Computed values

Calculations on TiN2 in Pnnm (on the lattice of RuN2) with SCAN+rVV10 yield a density of states within about 0.2 eV of the Fermi level of 0.106 states/eV per atom.